1. short-circuited Mo(110)/Hf₀.₅Zr₀.₅O₂(001)/Mo(110) capacitor with a polar Pca2_1 film, 8 cation planes thick, ordered alloy, bcc Mo strained to fit the film, abrupt single-domain model, polarization counted from cubic fluorite, with Sc in place of all the outermost cations and 1/2 O removed for each outermost cation at its top interface: TASK on r2SCAN+rVV10 geometries (remark: not checked against measurements) difference in electron barrier height averaged over both contacts (upward minus downward polarisation) -0.95 eV
2. the gas-phase dissociative electron attachment e⁻ + Ni(allyl)(hfac) → Ni(hfac) + allyl⁻, hfac: hexafluoroacetylacetonato: ωB97M-V//ωB97X-D3(BJ) (remark: not checked against measurements) reaction threshold energy from thermochemistry at 0 K 1.94 eV